Calculated properties

| Crystal | Symmetry | Case | Functional | Result |
|---|---|---|---|---|
| O₆Pa₂Pr | P3̄m1 | - | r²SCAN | mass density 9.28 g/cm3; energy relative to competing phases -2 meV/atom; electronic DOS g(EF) 0.26 per eV per atom |
| TaPt7 | P4/mmm | (100) surface | r²SCAN | work function φ 5.20 eV |
| RbW5ReAsTe7 | P1 | - | r²SCAN | magnetic moment 0.00 μB per atom |
| Al8Mo11ReN24 | Pmm2 | - | r²SCAN | atomic volume 9.7 Å^3/atom |